formula  space group  system  functional  remark  result
yttrium aluminum garnet (Y₃Al₅O₁₂)  -  potassium interstitial (Kᵢ)  DD-RSH-CAM  a lower state may be missing; the carriers may be the host's own; this method missed its lab check on levels  zero-phonon line for hole capture in charge state 0 7.61 eV; E_rel (h⁺ capture at q = 0) 1.20 eV; average phonon energy for hole capture in charge state 0 61 meV; lower bound on the electron–phonon coupling strength (Huang–Rhys S) for hole capture at defect charge 0 19.6; classical activation barrier to radiationless hole capture at a centre of charge 0 8.57 eV; vertical emission energy for radiative hole capture by the 0 state 6.41 eV
cubic ordered AlSb₀.₁₂₅As₀.₈₇₅  F-43m  tantalum interstitial (Taᵢ), chemically ordered alloy  HSE06  a lower state may be missing; this method missed its lab check on levels  zero-phonon line for hole capture in charge state +1 0.89 eV; E_rel (h⁺ capture at q = +1) 0.15 eV; average phonon energy for hole capture in charge state +1 40 meV; lower bound on the electron–phonon coupling strength (Huang–Rhys S) for hole capture at defect charge +1 3.8; classical activation barrier to radiationless hole capture at a centre of charge +1 0.90 eV; vertical emission energy for radiative hole capture by the +1 state 0.74 eV
Ga7AlAs8  F-43m  Zr on Al's site, an ordered alloy  HSE06  this method missed its lab check on levels  zero-phonon line for hole capture in charge state 0 1.10 eV; E_rel (h⁺ capture at q = 0) 0.08 eV; vertical emission energy for radiative hole capture by the 0 state 1.02 eV; emission FWHM at 300 K for hole capture in charge state 0 0.15 eV
tetragonal ordered In₀.₅Al₀.₅P  P-4m2  titanium on the indium site (Ti_In)  r2SCAN with HSE06 band edges  this method missed its lab check on levels  ZPL position for electron capture by a center of charge +1 1.30 eV; Franck-Condon shift dFC for capture of an electron by a center of charge +1 0.19 eV; average vibrational quantum for electron capture by a centre of charge +1 40 meV; lower bound on the Huang–Rhys factor S for electron capture in charge state +1 4.6; classical electron capture barrier ΔEb (initial charge +1) 1.67 eV; luminescence band width at 300 K for capture of an electron by the defect with charge +1 0.25 eV
zircon-type ZrSiO₄  -  ruthenium on the silicon site (Ru_Si)  r2SCAN with HSE06 band edges  -  ZPL position for electron capture by a center of charge +1 3.80 eV; Franck-Condon shift dFC for capture of an electron by a center of charge +1 0.83 eV; average vibrational quantum for electron capture by a centre of charge +1 77 meV; lower bound on the Huang–Rhys factor S for electron capture in charge state +1 10.7; classical electron capture barrier ΔEb (initial charge +1) 2.69 eV; luminescence band width at 300 K for capture of an electron by the defect with charge +1 0.62 eV
cubic ordered In₀.₂₅Al₀.₇₅As  P-43m  platinum on the aluminum site (Pt_Al), chemically ordered alloy  DD-RSH-CAM  -  ZPL position for electron capture by a center of charge 0 1.24 eV; Franck-Condon shift dFC for capture of an electron by a center of charge 0 0.17 eV; average vibrational quantum for electron capture by a centre of charge 0 25 meV; lower bound on the Huang–Rhys factor S for electron capture in charge state 0 7.0; classical electron capture barrier ΔEb (initial charge 0) 1.64 eV; vertical emission energy for radiative electron capture by the 0 state 1.07 eV
cubic ordered ZnSe₀.₂₅S₀.₇₅  P-43m  nickel interstitial (Niᵢ), chemically ordered alloy  r2SCAN with HSE06 band edges  a lower state may be missing  zero-phonon line for hole capture in charge state 0 1.54 eV; E_rel (h⁺ capture at q = 0) 0.36 eV; average phonon energy for hole capture in charge state 0 28 meV; lower bound on the electron–phonon coupling strength (Huang–Rhys S) for hole capture at defect charge 0 13.0; classical activation barrier to radiationless hole capture at a centre of charge 0 0.97 eV; emission FWHM at 300 K for hole capture in charge state 0 0.33 eV
cubic ordered Ga₀.₂₅Al₀.₇₅P  P-43m  silicon interstitial (Siᵢ), chemically ordered alloy  r2SCAN with HSE06 band edges  a lower state may be missing  zero-phonon line for hole capture in charge state 0 1.26 eV; E_rel (h⁺ capture at q = 0) 0.36 eV; average phonon energy for hole capture in charge state 0 34 meV; classical activation barrier to radiationless hole capture at a centre of charge 0 0.56 eV; emission FWHM at 300 K for hole capture in charge state 0 0.34 eV
3R-MoS2  R3m  Pb on Mo's site  DD-RSH-CAM  -  zero-phonon line for hole capture in charge state -2 0.76 eV; E_rel (h⁺ capture at q = -2) 0.04 eV; vertical emission energy for radiative hole capture by the -2 state 0.72 eV; emission FWHM at 300 K for hole capture in charge state -2 0.10 eV
tetragonal PTO  -  palladium on the titanium site (Pd_Ti)  HSE06  -  ZPL position for electron capture by a center of charge -1 1.96 eV; Franck-Condon shift dFC for capture of an electron by a center of charge -1 1.26 eV; average vibrational quantum for electron capture by a centre of charge -1 54 meV; lower bound on the Huang–Rhys factor S for electron capture in charge state -1 23.5; classical electron capture barrier ΔEb (initial charge -1) 0.10 eV; vertical emission energy for radiative electron capture by the -1 state 0.71 eV
monoclinic YAl₃N₄  Cm  rhenium on the yttrium site (Re_Y), chemically ordered alloy  DD-RSH-CAM  -  zero-phonon line for hole capture in charge state +1 2.36 eV; E_rel (h⁺ capture at q = +1) 0.78 eV; average phonon energy for hole capture in charge state +1 69 meV; lower bound on the electron–phonon coupling strength (Huang–Rhys S) for hole capture at defect charge +1 11.3; classical activation barrier to radiationless hole capture at a centre of charge +1 0.81 eV; vertical emission energy for radiative hole capture by the +1 state 1.59 eV
2H-molybdenum ditelluride  P6₃/mmc  chromium interstitial (Crᵢ)  r2SCAN+rVV10 with HSE06 band edges  a lower state may be missing  zero-phonon line for hole capture in charge state 0 0.86 eV; E_rel (h⁺ capture at q = 0) 0.11 eV; average phonon energy for hole capture in charge state 0 21 meV; lower bound on the electron–phonon coupling strength (Huang–Rhys S) for hole capture at defect charge 0 5.1; classical activation barrier to radiationless hole capture at a centre of charge 0 1.27 eV; emission FWHM at 300 K for hole capture in charge state 0 0.18 eV